DFT results

Crystal  Case  Theory  Remark  Result
reaction Ru(C2H5)Cp(CO)2* → Ru(C2H4)Cp(CO)2* + H* on Ru(10-11)  -  r²SCAN+rVV10//rev-vdW-DF2  the same calculation in rev-vdW-DF2 missed its lab check; the barrier may be far too high, as the path may not begin at the reactant's lowest pose  activation energy from the adsorbed reactant 0.75 eV
reaction Mo(CH3C(CH2)(CH3)N)((CH3)3CN)* → Mo((CH3)3CN)* + CH3C(CH2)(CH3)N* on Mo/Si-terminated tetragonal MoSi2(110)  -  rev-vdW-DF2  this method missed its lab check  activation energy from the adsorbed reactant 1.45 eV
the reaction CH3CH2CH2CH* → CH3CH2CH2C* + H* on Co/Si-terminated CoSi2(110)  -  r²SCAN+rVV10//rev-vdW-DF2  the same calculation in rev-vdW-DF2 missed its lab check  activation energy from the adsorbed reactant 1.43 eV
dissociation of adsorbed Ni(CH₂CHCH₂)₂ into adsorbed Ni(CH₂CHCH₂)(CH₂CHCH) and H on C₂H₅-precovered Al/Ni-terminated NiAl(110) (5.3 C₂H₅/nm²)  slab cell with a surface area of 0.94 nm²  optB88-vdW//rev-vdW-DF2  the same calculation in rev-vdW-DF2 missed its lab check on clean surfaces' barriers; the layer has a lower arrangement that the search missed; the layer rearranges into a higher form than its reference, and a lower one may exist  activation energy from the adsorbed reactant 1.79 eV; TS energy vs. gas-phase reactant 1.23 eV
scission of surface-bound CHOH into surface-bound CH and OH on Rh(100)  -  optB88-vdW//rev-vdW-DF2  the same calculation in rev-vdW-DF2 missed its lab check  activation energy from the adsorbed reactant 0.41 eV
reaction Ni(iPr-amd)2* → Ni(iPr-amd)* + iPr-amd* on Ni/Si-terminated NiSi(010) (axes b < a < c)  iPr-amd: N,N'-diisopropylacetamidinate  r²SCAN+rVV10//rev-vdW-DF2  the same calculation in rev-vdW-DF2 missed its lab check; the surface itself rearranges  activation energy from the adsorbed reactant 0.32 eV
reaction Ir(hfac)(CO)2* → Ir(CF3C(O)CC(CF3)O)(CO)2* + H* on Ir(111) precovered with 1.2 hfac per nm²  1.61 nm² cell, hfac: hexafluoroacetylacetonate  optB88-vdW//rev-vdW-DF2  the same calculation in rev-vdW-DF2 missed its lab check on clean surfaces' barriers  activation energy from the adsorbed reactant 1.08 eV; TS energy vs. gas-phase reactant -1.96 eV; ΔETS relative to the clean surface (gas-phase reference for both) -0.30 eV
Si₂H₆* dissociation to SiH₃SiH₂* + H* on the (111) face of Si-terminated NiSi₂ carrying 7.8 CO per nm²  slab cell with a surface area of 1.15 nm²  RPBE//rev-vdW-DF2  the surface itself rearranges; the layer rearranges into a lower form than its reference; the layer has a lower arrangement that the search missed; counts from the reactant's rearranged layer; the top may be too high, as its layer is in a higher form than the reactant's; the layer is metastable; only an estimate, as no saddle converged; the reactant is unbound in this method, so this means little  activation energy from the adsorbed reactant 0.75 eV
CH₃OH* dissociation to CH₂OH* + H* on Br/Mo(321) with 6.3 Br atoms/nm²  slab cell with a surface area of 1.11 nm²  rev-vdW-DF2  this method missed its lab check on clean surfaces' barriers; the layer rearranges into a higher form than its reference, and a lower one may exist  activation energy from the adsorbed reactant 1.06 eV; reverse activation barrier from the separately adsorbed products 0.97 eV; ΔETS relative to the clean surface (gas-phase reference for both) 0.66 eV
reaction Hf(NH3)CpCl3* → Hf(NH3)CpCl2* + Cl* on Hf/N-terminated HfN(100)  -  rev-vdW-DF2  this method missed its lab check; an adsorbate's ring lies on the surface, and has nearly left its metal  activation energy from the adsorbed reactant 0.63 eV
the reaction TiCpCl3* → TiCpCl2* + Cl* on Si/Ti-terminated C54-TiSi2(131) (axes a < b < c)  -  rev-vdW-DF2  this method missed its lab check; the barrier may be too low, as DFT didn't follow the whole path; it probably has a faster way to split  activation energy from the adsorbed reactant 0.01 eV; TS energy vs. gas-phase reactant -2.82 eV
reaction Al(N(CH3)2)3I* → Al(N(CH3)2)2I* + N(CH3)2* on Al/Cu-terminated η2-CuAl(001) (axes b < c < a)  -  RPBE//rev-vdW-DF2  DFT didn't follow the whole path  activation energy from the adsorbed reactant 0.67 eV
reaction CH₂CHC* → CHCHC* + H* on Al-terminated D023-ZrAl₃(110)  -  r²SCAN+rVV10//rev-vdW-DF2  the same calculation in rev-vdW-DF2 missed its lab check  activation energy from the adsorbed reactant 1.38 eV
Ru(CO)₄* → Ru(CO)₃* + CO* step on Al-terminated RuAl(100) already holding 5.6 CH₃* per nm²  slab cell with a surface area of 1.07 nm²  rev-vdW-DF2  this method missed its lab check on clean surfaces' barriers; the layer rearranges into a higher form than its reference, and a lower one may exist  activation energy from the adsorbed reactant 0.11 eV; TS energy vs. gas-phase reactant -1.67 eV; ΔETS relative to the clean surface (gas-phase reference for both) 1.38 eV
fragmentation of Si(CH₃)₃(OC(CH₃)(CHC(CH₃)(O))) adsorbed on Ni(111) into the surface species Si(CH₃)₃ and 2,4-pentanedionate  acac: acetylacetonate  RPBE//rev-vdW-DF2  the reactant is unbound in this method, so this means little  activation energy from the adsorbed reactant 1.45 eV
dissociation of adsorbed CH₃C(CH)NH₂ into adsorbed CH₃C(C)NH₂ and H on Pt(111)  -  rev-vdW-DF2  this method missed its lab check  activation energy from the adsorbed reactant 0.49 eV